Crystal & Symmetry & Method & Remark & Heat of formation [eV/atom] \\
\hline
cubic CrFeSi$_{2}$ & Fm$\bar{3}$m, No. 225 & r2SCAN meta-GGA & - & -0.02 \\
rhombohedral Sn$_{3}$GeSi$_{10}$ & R3m, No. 160 & DFT (PBEsol) & - & 0.11 \\
tetragonal AuGaS$_{2}$ & I$\bar{4}$2d, No. 122 & DFT (PBEsol) & - & -0.37 \\
trigonal BaYCu$_{2}$Ga$_{2}$ & P$\bar{3}$m1, No. 164 & AM05 & - & -0.38 \\
Au4Hg3 & Immm & HSE06 hybrid DFT & doubtful: it relaxed to a cell whose proportions differ from the given one's by over 8% & 0.04 \\
tetragonal CuAgHgSiS$_{4}$ & I$\bar{4}$, No. 82 & DFT-LDA & - & -0.47 \\
monoclinic Hg$_{4}$Zn$_{2}$SeTe$_{5}$ & Cm, No. 8 & PET-MAD-S 1.6 (machine-learned potential) & - & -0.34 \\
Na2MgCl2Br2 & Cmmm & HSE06 hybrid DFT & - & -1.84 \\
orthorhombic Zn$_{3}$HgSe$_{2}$Te$_{2}$ & Amm2, No. 38 & AM05 & doubtful: it includes the strain energy of another functional's geometry & -0.35 \\
HfNiCuAl & P-3m1 & HSE06 hybrid DFT & - & -0.50 \\
Pd3Al5 & Pmmm & DFT (PBEsol) & - & -0.62 \\
orthorhombic LaAuZn$_{2}$Si & Imm2, No. 44 & HSE06 hybrid DFT & doubtful: it includes the strain energy of another functional's geometry & -0.59 \\